crystal	space group	case	theory	remark	result
chlorine-terminated m-HfO₂(1̄11) with a Cl surface density of 9.2 nm⁻²	-	reaction Hf(SCH3)2* + 2 Cl* → Hf vacancy + HfCl2(SCH3)2(g) at a top Hf atom (originally bonded to 4 O and 3 Cl), lateral cell area of 1.31 nm²	RPBE//r2SCAN+rVV10	not checked against measurements; includes the strain of a crowded layer; may include a rearrangement of the surface	desorption energy (E_des) of the etch product -0.26 eV
the reaction CH3CH* → CH2CH* + H* on Al-terminated θ-CuAl2(001)	-	-	rev-vdW-DF2	-	dTS(C-H), breaking bond 1.59 Å; absolute value of the transition-state imaginary frequency, frozen slab 1145 cm⁻¹; change in forward activation energy on including zero-point energy -0.17 eV
reaction 5 MoO2Br2(g) + 8 SiCl4(g) + 21 H2(g) → Mo5Si3(s) + 5 SiBr2Cl2(g) + 22 HCl(g) + 10 H2O(g)	-	-	optB88-vdW//rev-vdW-DF2	this method missed its lab check, putting depositions too far uphill	electronic energy of reaction 12.12 eV; ΔG_rxn (200 °C, each gas at 1 bar) 10.44 eV; ΔG_rxn (300 °C, each gas at 1 bar) 9.70 eV; ΔG_rxn (400 °C, each gas at 1 bar) 9.00 eV
tetragonal (P42/nmc) ZrO2 with Ba on 3.12% of the cation sites and compensating vacancies on 1.56% of the O sites	-	clamped to the polar phase's (001) plane at -2% biaxial strain, in its own lowest orientation, one quasi-random Zr31BaO63 cell	DFT (LDA)	not checked against measurements	min(apc, bpc, cpc) 4.917 Å; bpc (apc ≤ bpc ≤ cpc) 5.127 Å; longest pseudocubic lattice constant 5.155 Å
ruthenium aluminide	Pm3̄m, cubic	N at a vacancy trap on the Ru sublattice	DFT-r2SCAN	not checked against measurements	log₁₀ cv for 50% N trapping at 100 °C (cv in vacancies per host atom) -5.5; log₁₀ cv for 50% N trapping at 400 °C (cv in vacancies per host atom) -3.5; log₁₀ cv for 50% N trapping at 800 °C (cv in vacancies per host atom) -2.5
Al-for-Zn substitution at the (101̄0) 180° domain wall of wurtzite-structure ZnO	-	zigzag IDB*, defect charge +1 e, 1 defect/201 Å² of domain wall, wall constrained to stay flat while moving	LDA on r2SCAN+rVV10 geometries	not checked against measurements	activation energy for motion of an equal area of pristine domain wall 3.099 eV
gas-phase oxidative addition RhCp + CH4 → RhH(CH3)Cp	-	-	ωB97X-D3(BJ)	-	Hirshfeld partial charge on Rh in the reaction product 0.32 e
the reaction CHCCHCHCHO* + O* → CHCCHCHCO* + OH* on Mo(110)	-	-	rev-vdW-DF2	-	dTS(C-H), breaking bond 1.59 Å; forming H-O bond distance at the TS 1.29 Å; absolute value of the transition-state imaginary frequency, frozen slab 1585 cm⁻¹; net Bader charge of the adsorbate at the transition state -2.99 e; change in forward activation energy on including zero-point energy -0.12 eV
the reaction MoCl4(g) + 4 SiH4(g) → MoSi2(s) + 2 SiCl2(g) + 8 H2(g)	-	-	ωB97M(2) with measured sublimation enthalpies and rev-vdW-DF2's formation energy of the solid	the same calculation in ωB97M-V missed its lab check	ΔH_rxn(298 K) -2.21 eV
parallel bilayer of SnSe2 on ZrSe2 with its upper layer shifted 7/12 of the cell's long diagonal from AbC CaB stacking	-	sites lettered from the bottom, anions in capitals, strained to a common lattice, AbC AbC is at 1/3	r2SCAN+rVV10	not checked against measurements	bilayer energy minus that of the AbC AbC stacking sequence 22.00 meV per unit cell; interlayer distance between facing atomic planes 3.237 Å; potential step ΔV (upper minus lower vacuum) -34.2 mV
Langmuir–Hinshelwood step Al(C₂H₅)(a) + H(a) → Al(a) + C₂H₆(a) on the Al-terminated (110) face of Al₃Ta	-	-	rev-vdW-DF2	this method puts whole depositions too far uphill	ΔEr (each adsorbed species calculated separately) -0.65 eV
amorphous Al2O3 with 7.2 OH per nm²	-	reaction O-[C3H9Si]* + MoCl5 → O-MoCl4* + [C3H9Si]Cl at a full inhibitor layer of (dimethylamino)trimethylsilane (bound by SiMe3(NMe2) + H* → SiC3H9* + C2H7N; 2.7 per nm²), less one molecule per cell,, 1.11 nm² cell, gas at 10 Pa	transition-state theory on HSE06-D3(BJ)//r2SCAN+rVV10	not checked against measurements; one patch of a glass that a learned potential made; the slab has a lower form; with estimated vibrations	log10 of the net rate per site in s⁻¹ at 250 °C, for this reaction in the absence of competing ones -2.2; log10 of the net rate per site in s⁻¹ at 400 °C, for this reaction in the absence of competing ones 0.0; log10 of the net rate per site in s⁻¹ at 550 °C, for this reaction in the absence of competing ones 0.0
gaseous [CuBr]2	-	name: copper monobromide dimer	ωB97M-V without VV10//ωB97X-D3(BJ)	not checked against measurements	orientationally averaged static electronic polarizability 12.4 Å³
vacancy of B beside a vacancy of N in free-standing monolayer h-BN	-	-	rev-vdW-DF2	not checked against measurements	binding energy of the complex (neutral defects, positive = bound) 6.49 eV
attack of HF₂⁻, accompanied by NH₄⁺, that cleaves the Si–Ge bond of SiH₂(GeH₃)-GeH₃ (a molecular model of SiGe) in water	-	reactants plus 3 explicit H2O, preformed etchant complex conc. 1 M, associative mechanism	LC-ωPBE-D3(BJ)/SMD//B3LYP-D4	this method missed its lab check; rough, as its top isn't a saddle; ωB97M-V's barriers for Ge and SiGe are far above those from measured etch rates	Gibbs free energy barrier at 25 °C (largest rise from the reactants or any preceding minimum) 107.0 kJ mol⁻¹; log10 k (Eyring, per bond, k in s⁻¹, 25 °C, 1 M preassociated etchant) -6.0
loss of chlorine from SiCl₂N(C(CH₃)(NCH₃))(CH₃)* to form SiClN(C(CH₃)(NCH₃))(CH₃)* and Cl* on the Si-terminated (111) facet of NiSi₂	-	-	r2SCAN+rVV10//rev-vdW-DF2	the same calculation in rev-vdW-DF2 missed its lab check	transition-state energy relative to the adsorbed reactant 0.33 eV
wurtzite GaN	P63mc	Sb on N's site, net spin 1 μB at charge +3 and 2 μB at charge +2	DFT-r2SCAN	the spin is unsure; a lower electronic state was found; one charge would lose its carrier to a band; such barriers missed their lab check, and real ones can be far lower	classical h⁺ capture barrier (CCD curve crossing, q_initial = +2) 0.64 eV
silicon	-	zinc at a substitutional site adjacent to zinc at a substitutional site (Zn_Si–Zn_Si), charge +1, spin 1/2, about C2h symmetry, nucleus: Si with 3 Si at 2.34 to 2.36 Å and 1 Zn at 2.37 Å, with the most spin, mean of 2 alike	DFT-HSE06	probably depends on the cell's size; sensitive to the k-mesh	atomic spin population (Voronoi partitioning) 0.103 electrons; site-projected net spin of s character (PAW sphere) 0.004 electrons; p-orbital spin population in the atom's PAW sphere 0.046 electrons; d-projected spin magnetization within the atom's PAW sphere 0.001 electrons
bare TiN(100) following fluorine adsorption, 5.6 × 10¹⁴ cm⁻² F added	-	removal of one surface atom as TiF(g), lateral cell area of 0.71 nm²	r2SCAN+rVV10	not checked against measurements; an upper bound	E_rem, lowest value among the sites found, any ligands sourced from the surface 7.62 eV
dissociation step *CCHCHCC(CHC)CHO → *CCHCCHO + *CCHCHC on the (101̄5) facet of Ru	-	-	rev-vdW-DF2	not checked against measurements	ΔEr (each adsorbed species calculated separately) -0.64 eV
PdIn	Pm3̄m, cubic	at the r2SCAN equilibrium geometry	PBEsol + Boltzmann transport with a constant mean free path	not checked against measurements	transverse Lorentz-force magnetoresistance Δρ/ρ (mean over three axes, B × MFP = 100 T nm) 0.51 %; transverse Lorentz-force magnetoresistance Δρ/ρ (mean over three axes, B × MFP = 1000 T nm) 17 %; orbital Δρ∥/ρ0 averaged over three axes at Bℓ = 100 T·nm 0.14 %; orbital Δρ∥/ρ0 averaged over three axes at Bℓ = 1000 T·nm 5.9 %
amorphous In-Ga-Zn oxide (In:Ga:Zn = 2:1:2)	-	O atom (bonded to 1 In and 2 Zn; 3.56 Å from the defect) at an O vacancy (charge 0; the missing O was bonded to 2 In and 2 Zn; nearest metals In at 2.0 Å, In at 2.2 Å, Zn at 2.6 Å, Zn at 3.1 Å and In at 3.7 Å)	HSE06 on r2SCAN geometries	such values missed their lab check; a learned potential made the glass; it may ionize in a larger cell	¹⁷O quadrupolar coupling constant C_Q 4.42 MHz
reaction cyclo[C(CH2CH3)(Si)CHCHCHCH]* → (EtCp)* + Si* on Ni/Si-terminated NiSi(111)	-	-	rev-vdW-DF2	-	dTS(C-Si), breaking bond 2.33 Å; absolute value of the transition-state imaginary frequency, frozen slab 177 cm⁻¹; net Bader charge of the adsorbate at the transition state -0.45 e; change in forward activation energy on including zero-point energy -0.04 eV
gaseous Hf(CH2Ph)Cl3⁻	-	doublet, rearranged, anion of: (benzyl)trichlorohafnium	ωB97X-D3(BJ)	-	zero-point energy EZP 3.231 eV
single Cu adatom at an A-type step on Cu(111) with Bi in every other edge site	-	-	DFT-PBEsol	the same calculation in r2SCAN+rVV10 missed its lab check on metal adatoms; the adatom is metastable, as it's lower once it enters or rearranges the surface; the added element's arrangement is assumed	adatom binding energy at the foot of the step, relative to the free atom (negative if bound) -3.568 eV
amorphous InGaZnO_x (In/Ga/Zn molar ratio 1/1/4)	-	O atom (neighbours Zn at 1.87 Å (which has 4 O), Zn at 1.94 Å (5 O), Zn at 2.03 Å (6 O), Ga at 2.04 Å (5 O)), defect-free, melt-quenched sample 3	DFT-r2SCAN	not checked against measurements; a learned potential made the glass	initial-state contribution to the O 1s binding energy shift from the average over O atoms in the defect-free film -0.38 eV
aluminum nitride	-	yttrium dopant on an aluminum site adjacent to a missing aluminum atom (Y_Al–v_Al), total spin moment of 2 μB in the +1 charge state and 3 μB in the 0 charge state, with a metastable structure in the +1 charge state	DFT-HSE06	the same atoms are lower as another defect; may be a broken-symmetry spin state; the spin is unsure; such values missed their lab check	emission bandwidth at 0 K for electron capture by a center of charge +1 0.39 eV
Ru₂Al₃	I4/mmm, tetragonal	nitrogen interstitial migration, fastest direction, in the (001) plane, at 1 bar N₂, assuming a dilute solution and no compound formation	r2SCAN+rVV10 + harmonic transition-state theory on rescaled r2SCAN geometries and vibrations	not checked against measurements; reaching this path from the most stable site may cost more	log10 permeability in atoms/(m·s) at 100 °C -4.9; log10 permeability in atoms/(m·s) at 400 °C 5.2; log10 permeability in atoms/(m·s) at 800 °C 9.9
one F-for-Si substitution 3.1 Å deep in PtSi(011) with Si termination	-	lattice parameters b < a < c	rev-vdW-DF2	this method missed its lab check on pure metals	substitution energy ΔE_sub (F source: HF gas minus 0.5 H₂, Si sink: solid Si) 2.42 eV; energy of the impurity at this site relative to the same kind of site 5.1 Å deep (negative means more stable here) 0.01 eV
tetragonal (P42/nmc) ZrO2 with Tm on 18.8% of the cation sites and compensating vacancies on 4.69% of the O sites	-	stress-free, one quasi-random Zr26Tm6O61 cell	DFT-PBEsol	not checked against measurements; nearer to cubic than to tetragonal	min(apc, bpc, cpc) 5.118 Å; bpc (apc ≤ bpc ≤ cpc) 5.119 Å; longest pseudocubic lattice constant 5.123 Å
amorphous In-Ga-Zn oxide (In:Ga:Zn = 3:1:1)	-	In atom (bonded to 5 O; to 6 O without the defect; 2.94 Å from the defect) at interstitial H (charge -1; as H on metal; nearest metals In at 1.8 Å, Zn at 1.9 Å, Ga at 2.7 Å, In at 2.9 Å and In at 3.3 Å)	DFT-r2SCAN	not checked against measurements; a learned potential made the glass; usually not the lowest form at this charge; without the cell's charged background, about 0.2 eV higher per unit of positive charge; with the core hole its sign may differ	initial-state contribution to the In 1s binding energy shift from the average over In atoms in the defect-free film 0.30 eV; initial-state chemical shift of the In 1s XPS binding energy from the same atom's defect-free value 0.05 eV
IGZO	P2/m, monoclinic	native gallium interstitial (Gaᵢ), ordered cation arrangement, net magnetization 0 μB (q = +3), 1 μB (q = +2), local-minimum rather than ground-state structure for q = +3	DFT-r2SCAN	the same atoms are lower as another defect; one charge is never the lowest (negative U); from an extrapolated curve; such values missed their lab check	reorganisation energy λ for q = +2, starting at the q = +3 equilibrium geometry 0.71 eV; dimensionless Huang–Rhys coupling constant S for the defect relaxing in charge state +2 from its charge +3 geometry 21